Calculations on polar orthorhombic (Pca21) Hf0.5Zr0.5O2 with Zn on 3.12% of the cation sites and compensating vacancies on 1.56% of the O sites ((001) thin film, in-plane biaxial strain -2%, one Zr16Hf15ZnO63 quasirandom supercell, homogeneous ferroelectric switching with the path passing through the tetragonal polymorph) with r²SCAN (remark: not checked against measurements) yield a polarization reversal barrier of 51.7 meV per formula unit, a reaction energy of polarization switching, E_final − E_initial, without dopant rearrangement of 12.9 meV per formula unit and a half the switched polarization along c of 54.3 μC/cm2.
Calculations on a trivalent germanium defect bonded to three oxygen atoms near the boundary between nitrided GeO2 and (001) germanium (5.1 Å into the amorphous GeO2 from interface 1, total charge 0, reaction: Ge• + HCl → Ge-Cl + H) with HSE06 + transition-state theory with a kT/h prefactor (remark: one path at one site in one model; the released atom ends up bonded, not free; not checked against measurements) yield a log10 of the zero-point-energy-corrected forward reaction frequency in Hz (s⁻¹) at 125 °C of 3.4, a log10 of the zero-point-energy-corrected forward reaction frequency in Hz (s⁻¹) at 400 °C of 7.5, a log10 of the reverse-reaction rate per second with zero-point vibrational energy correction, 125 °C of -0.2 and a log10 of the reverse-reaction rate per second with zero-point vibrational energy correction, 400 °C of 5.4.
With r²SCAN, we obtain for an O atom (bonded to 2 Ga and 1 Zn; 2.86 Å from the defect) at an O vacancy (charge 0; the missing O was bonded to 3 Ga; nearest metals Ga at 1.5 Å, Ga at 1.6 Å, Ga at 2.1 Å, Ga at 3.6 Å and Ga at 3.7 Å) in a-Ga-Zn-O (cation ratio Ga:Zn = 5:1) (remark: not checked against measurements; a learned potential made the glass; with the core hole its sign may differ) a ΔEB(O 1s, initial state) with respect to the pristine-film O average of -0.27 eV and a ΔEB(O 1s, initial state) with respect to the same site in the defect-free cell of -0.02 eV.
With r²SCAN, we obtain for intergranular diffusion of H in fcc Ir along the (321)[-111] symmetric tilt CSL boundary (Σ7) (remark: this method missed its lab check) a segregation energy referenced to the solute's lowest-energy site in bulk Ir (negative values favor segregation) of -0.75 eV.